Simulation summary

clean ruthenium (0001) versus OH-terminated amorphous SiO2 (4.1 OH/nm²), initial uptake of bis(cyclopentadienyl)ruthenium after the inhibitor trimethoxy(propyl)silane (100 Pa; a layer with a one-molecule gap in each cell wherever it stays), precursor at 10 Pa
functional: transition-state theory on optB88-vdW//r2SCAN+rVV10 (no better than guessing on published processes)
remark: r2SCAN+rVV10 missed its lab check on sticking probabilities; first steps on ideal surfaces, not a film's selectivity; one patch of a glass that a learned potential made; the limits are for a further step that takes 1 s or no time; the slab has a lower form; this approach missed its lab check on selectivity; uptake on Ru(0001) is rough
lower limit of log10 of the uptake rate on Ru(0001) over that on SiO2 (150 °C): 13.0
upper limit of log10 of the uptake rate on Ru(0001) over that on SiO2 (150 °C): 14.4